Simulation summary

r2SCAN with HSE06 band edges predicts that a Sb_Ge center in Bi₂Ge₃O₉ (P6₃/m) has a free-to-bound emission linewidth at 300 K (electron capture in charge state 0) of 0.70 eV.